| compound | symmetry | functional | cell volume per atom [Å^3/atom] |
|---|---|---|---|
| Hf2V3Pt | R-3m, no. 166 | PET-OMat-S (machine-learned potential) | 17 |